## LaOCl/ZrNBr vdW heterojunction
r2SCAN+rVV10 with HSE06 band edges results
conduction band offset (top layer relative to the bottom layer): 2.27 eV

## amorphous Sc0.8Zn0.2O1.4 on 4H-SiC
r2SCAN with hybrid band edges results
remark: a learned potential made the glass; this method failed a lab check: barrier for electrons
electron tunneling barrier: 0.344 eV

## Im-3m Ta(111)/F-43m ZnSe(111)A interface, fit 2
r2SCAN+rVV10 results
remark: this method failed a lab check: work of separation
ideal work of separation (W_sep): 2.82 J m-2

## MgCN2 in R-3m
r2SCAN meta-GGA results
calculated direct band gap: 5.19 eV

## P4/mmm MnPt(110) contact on R-3m RbHoSe2(10-14), fit 2
r2SCAN+rVV10 with HSE06 band edges results
remark: this method failed a lab check: a barrier's change between two metals on one substrate; 4f levels left out
n-SBH: 0.923 eV
p-SBH: 1.64 eV

## P6_3/mmc C(0001) contact on R3c BaB2O4(11-20)
r2SCAN+rVV10 with HSE06 band edges results
remark: this method failed a lab check: a barrier's change between two metals on one substrate
n-SBH: 4.34 eV
p-SBH: 2.38 eV

## In(101) on Al-ended Ti2AlN(0001) (211 MAX structure)
r2SCAN+rVV10 results
separation work: 1.45 J m-2
metal–substrate work of adhesion W_a (not exceeding 2σ_metal): 1.03 J m-2
contact angle: 0 °
interfacial separation: 2.50 angstrom

## Fm-3m PbSe(111) on F-43m InP(111)B, fit 3
r2SCAN+rVV10 results
ideal work of separation (W_sep): 1.00 J m-2
minimum distance across the interface d_min: 2.79 angstrom
interface dipole barrier: -0.715 eV

## P6_222 NbSi2(0001)/R3m InSe(0001) interface
r2SCAN+rVV10 results
remark: this method failed a lab check: work of separation
ideal work of separation (W_sep): 0.601 J m-2

## ZrO2 with an Ir3Rh metal gate
r2SCAN meta-GGA results
remark: a learned potential made the glass; this method failed a lab check: effective work function on HfO₂
gate electrode EWF: 4.73 eV

## CuAu(101)/SrMoO4(001) interface
r2SCAN+rVV10 results
interfacial separation: 2.38 angstrom

## SrP3 in C2/m
r2SCAN+rVV10 results
ΔE_f: -0.80 eV per atom

## β-Ga1.25Al0.75O3/β-Ga2O3 heterojunction on β-Ga2O3(−201)
a dielectric-dependent hybrid + SOC results
conduction band offset (second layer relative to the first layer): -0.594 eV
calculated band gap E_g of the first layer: 5.73 eV
calculated band gap E_g of the second layer: 5.05 eV

## I4_1/amd Sn(110)/P6/mmm NbB2(10-11) interface
r2SCAN+rVV10 results
ideal work of separation (W_sep): 1.61 J m-2
minimum distance across the interface d_min: 2.37 angstrom
contact potential across the interface: 0.138 eV

## 1L-WSSe (S side down) on a Fe(110) electrode
r2SCAN+rVV10 results
work of separation without relaxation: 1.35 J m-2
interfacial spacing: 2.17 angstrom
WF of the contact: 5.06 eV
vacuum level change (sheet-covered minus bare surface): -1.10 eV

## Al3CuSc2 in R-3m
r2SCAN meta-GGA results
shear modulus: 72 GPa
Young's modulus (Y): 175 GPa

## R-3m BaNiF6(11-20)/P2_1/m TiS3(001) interface
r2SCAN+rVV10 results
ideal work of separation (W_sep): 0.300 J m-2
minimum distance across the interface d_min: 2.67 angstrom
interface dipole barrier: 1.42 eV

## I4_1/a ZrGeO4(001)/Pnma NdBO3(101) interface
r2SCAN+rVV10 results
ideal work of separation (W_sep): 1.41 J m-2
minimum distance across the interface d_min: 1.59 angstrom
interface dipole barrier: 1.50 eV

## Cmcm CaPtO3(010) on top of P2_1/c La2SiO5(10-1)
r2SCAN+rVV10 with HSE06 band edges results
valence band offset (film relative to the substrate): 1.49 eV
conduction band offset (film relative to the substrate): -1.64 eV

## ScCu3O6 in Cmmm
r2SCAN meta-GGA results
first-stage gravimetric Mg uptake capacity: 3.7 %

## P6_3/mmc Zr2InN(0001) contact on P4_2/mnm TiO2(110)
r2SCAN+rVV10 with HSE06 band edges results
remark: this method failed a lab check: a barrier's change between two metals on one substrate
n-SBH: 0.394 eV
p-SBH: 2.98 eV

## Fm-3m Cu(110)/P6_3mc AlN(11-20) interface
r2SCAN+rVV10 results
remark: this method failed a lab check: work of separation
ideal work of separation (W_sep): 1.81 J m-2

## MoSeTe/W0.75Mo0.25Se2 vdW heterojunction
r2SCAN+rVV10 with HSE06 band edges results
conduction band offset (top layer relative to the bottom layer): 0.172 eV

## P2_1/c SrBiO3(010) on top of Pnma SrZrO3(001)
r2SCAN+rVV10 with HSE06 band edges results
valence band offset (film relative to the substrate): 1.82 eV
conduction band offset (film relative to the substrate): -2.40 eV